Simulation summary

## calcium metaniobate in Pbcn, no. 60, gap: G0W0
the Bethe-Salpeter equation (on r2SCAN's bands, from G0W0's gap) results
calculated photon energy of the first bright exciton (counted from G0W0's gap): 4.92 eV

## lithium thiogallate in Pna2₁, no. 33, gap: G0W0
the Bethe-Salpeter equation (on r2SCAN's bands, from G0W0's gap) results
calculated photon energy of the first bright exciton (counted from G0W0's gap): 4.68 eV